Computed values

Within r2SCAN+rVV10//rev-vdW-DF2, an adlayer of Al(CH3) on Al/Cu-terminated θ-CuAl2(101) (1.41 nm² cell) (remark: not checked against measurements) is found to have a mean formation energy per adsorbate (10.7 per nm², against Al(s), CH4(g) and H2(g)) of 0.43 eV.
an adlayer of OH on Al/Cu-terminated η2-CuAl(001) (axes b < c < a) (1.23 nm² cell) was studied in rev-vdW-DF2 (remark: not checked against measurements; the surface itself rearranges; lies above a mixture of thinner and denser layers in rev-vdW-DF2), where its mean formation energy per adsorbate (2.4 per nm², against H2O(g) and H2(g)) equals -1.48 eV.
an adlayer of dmap on Al-terminated NiAl(100) (1.49 nm² cell, dmap: 1-dimethylamino-2-propoxide) was studied in rev-vdW-DF2 (remark: not checked against measurements; a forced packing, past saturation), where its mean formation energy per adsorbate (5.4 per nm², against CH4(g), H2O(g), NH3(g) and H2(g)) equals 3.42 eV and its mean formation energy per adsorbate (6.0 per nm², against CH4(g), H2O(g), NH3(g) and H2(g)) equals 3.88 eV.
Within optB88-vdW//rev-vdW-DF2, an adlayer of RuCp on Al/Ru-terminated RuAl(110) (in-plane cell area 1.01 nm²) (remark: not checked against measurements; a forced packing, past saturation) is found to have a mean formation energy per adsorbate (4.9 per nm², against Ru(s), CH4(g) and H2(g)) of 5.96 eV.
an adlayer of RhCp on Rh(100) (in-plane cell area 1.16 nm²) was studied in rev-vdW-DF2 (remark: not checked against measurements; at best metastable in rev-vdW-DF2; lies above a mixture of thinner and denser layers in rev-vdW-DF2), where its mean formation energy per adsorbate (4.3 per nm², against Rh(s), CH4(g) and H2(g)) equals 5.11 eV.
Within rev-vdW-DF2, an adlayer of atomic Al on Al-terminated D023-ZrAl3(110) (1.47 nm² cell) (remark: not checked against measurements) is found to have a mean formation energy per adsorbate (0.7 per nm², against Al(s)) of 0.01 eV, a mean formation energy per adsorbate (2.0 per nm², against Al(s)) of 0.01 eV and a mean formation energy per adsorbate (16.3 per nm², against Al(s)) of -0.01 eV.
OH adlayer on the Ir(100) surface (in-plane cell area 1.19 nm²) was studied in rev-vdW-DF2, where its mean formation energy per adsorbate (0.8 per nm², against H2O(g) and H2(g)) equals -0.36 eV, its mean formation energy per adsorbate (5.0 per nm², against H2O(g) and H2(g)) equals -0.52 eV, its mean formation energy per adsorbate (6.7 per nm², against H2O(g) and H2(g)) equals -0.54 eV, its mean formation energy per adsorbate (11.8 per nm², against H2O(g) and H2(g)) equals -0.26 eV, its mean formation energy per adsorbate (13.4 per nm², against H2O(g) and H2(g)) equals -0.18 eV and its mean formation energy per adsorbate (14.3 per nm², against H2O(g) and H2(g)) equals -0.06 eV.
Within rev-vdW-DF2, the NH₂ adlayer on the Al-terminated Ni₂Al₃(10-11) surface (in-plane cell area 1.21 nm²) (remark: not checked against measurements; the surface itself rearranges; at best metastable in rev-vdW-DF2; may be far too high, as forms that rebuild the surface were set aside) is found to have a mean formation energy per adsorbate (14.1 per nm², against NH3(g) and H2(g)) of -0.50 eV.